First-principles data

- diamond cubic Si in Fd-3m, interstitial Mn, charge +1, spin 2, about C3v symmetry, nucleus: Si with 4 Si at 2.34 to 2.41 Å and 1 Mn at 2.47 Å, 2.47 Å from the atom with the most spin, mean of 3 alike: DD-PBE0 on HSE06 geometries spin-up minus spin-down electron count in the atom's Voronoi cell 0.061 electrons
- monoclinic hafnium dioxide in No. 14, interstitial Fe atom, charge +2, spin 2, about Ci symmetry, nucleus: Hf with 7 O at 2.04 to 2.22 Å, 2.99 Å from the atom with the most spin, mean of 2 alike: DD-PBE0 on HSE06 geometries spin-up minus spin-down electron count in the atom's Voronoi cell -0.001 electrons